Calculated properties

Calculations on trigonal ordered Sr0.5Ca0.5AgBi (P3m1, trigonal) with r2SCAN+rVV10 yield a B of 42.9 GPa.